r2SCAN predicts that ZnTe, doped with 10^18.3 cm⁻³ Li, grown at 1000 °C with anion share 1 has a log10 hole carrier concentration (cm-3) of 19.48, a log10(compensating charge concentration [cm^-3]) of 15, a log₁₀ solid solubility (cm⁻³) of 20.75 and a chemical potential excess over saturation of -0.854 eV.